First-principles data

mBEEF predicts that WPt2S2Se4 (P3m1) (remark: doubtful: it includes the strain energy of another functional's geometry) has a formation energy of -0.29 eV per atom.
HSE06 predicts that HfZr2NbN4 (Pmm2) (remark: doubtful: it includes the strain energy of another functional's geometry) has a formation energy of -1.62 eV per atom.
SevenNet-l3i5 (machine-learned potential) predicts that YScIn2N4 (I-4m2) has an elastic constant C44 of 93.80 GPa, a Poisson's ratio (Hill) of 0.284, a polycrystalline longitudinal sound velocity of 6.489 km s⁻¹, a S-wave velocity of the polycrystalline material of 3.562 km s⁻¹ and a Debye temperature from elastic constants of 500.0 K.
PBEsol predicts that LiMgIrSn (F-43m) has a formation energy of -0.46 eV per atom.